Calculated properties

the elpasolite cesium silver antimony chloride (111) surface (terminated by a half-occupied layer of Ag, with CsCl$_{3}$ beneath) was studied in r2SCAN+rVV10, where its surface energy γ equals 0.27 J/m². A substitutionally disordered alloy of Ca$_{1.8}$Sr$_{0.2}$CuO$_{3}$ (Immm) was studied in DFT-HSE06, where its computed energy band gap equals 3.27 eV. Within DFT-r2SCAN, the silver tetrafluoroborate (100) surface (Pnma) (F-terminated, with 2 F (out of 3 F), B, F (out of 3 F), Ag and F beneath, from the bulk band edges) is found to have an electron affinity χ of 5.55 eV. Within DFT-r2SCAN, a pair made of a Sr dopant on a Hf site and a missing O atom in monoclinic hafnium oxide is found to have a (−1/0) defect level above the top of the valence band of 3.55 eV and a (−2/−1) defect level above the top of the valence band of 4.19 eV. Within DFT-r2SCAN, the CuRhSnS$_{4}$ (011) surface (Imma) (terminated by a half-occupied layer of Sn, with Cu beneath) is found to have a direction-averaged surface stress (tensile positive) of 0.2 N/m. Within DFT-r2SCAN, the copper magnesium tin selenide (001) surface (I-4) (terminated by Cu (out of CuSn), with 2 Se beneath, from the bulk band edges) is found to have a valence band maximum below the vacuum level of 6.24 eV. Within DFT-HSE06, S on Si's site in Ga2SiS (I-42d) (remark: further charges may be stable) is found to have a (0/+2) defect level above the top of the valence band of 1.50 eV and a (0/+2) defect level below the bottom of the conduction band of 0.61 eV. As migration by the interstitial mechanism in La2O3 (hexagonal, charge +3) was studied in DFT-r2SCAN (remark: The lowest form's or the saddle's largest moves, in the smaller cell and then in HSE06, add up to over 0.8 Å, so HSE06's value is less sure; this method missed its lab check), where its (0 0 1) in-plane migration barrier equals 2.27 eV. A pair made of a Hf dopant on a Si site and a S dopant on an O site in alpha-quartz silica was studied in DFT-r2SCAN (remark: the host may rearrange around Hf_Si–S_O(+2); S_O(+2) may not be converged; the host may rearrange around S_O(+2)), where its binding energy E$_{b}$ (isolated defects minus complex) for (Hf$_{Si}$–S$_{O}$) (q = +2) from Hf$_{Si}$ (q = 0) + S$_{O}$ (q = +2) equals 1.83 eV. S vacancy in KS2O3 (Cc) (site 4a at 0.38 0.14 0.84) was studied in r2SCAN with HSE06 band edges (remark: further charges may be stable), where its emission linewidth at 300 K for hole capture by the -1 charge state equals 0.87 eV. A missing Ta atom in barium metatantalate (P-31m) (growth conditions giving the lowest defect formation energy) was studied in r2SCAN with HSE06 band edges, where its formation energy in the -5 charge state with the Fermi level at the valence band maximum equals 20.73 eV. Within r2SCAN+rVV10, the (101) surface of CdZnSn2As4 (I-4) (ending in half a plane of As over Zn, As and Sn and, on the other side, ending in half a plane of As over Cd) is found to have a mean specific surface energy of 0.77 J/m² and a mean direction-averaged surface stress (tensile positive) of 0.9 N/m.